DFT results

r2SCAN meta-GGA run on Zr3InB in Pm-3m finished: electron mean free path at 300 K = 3.044 nm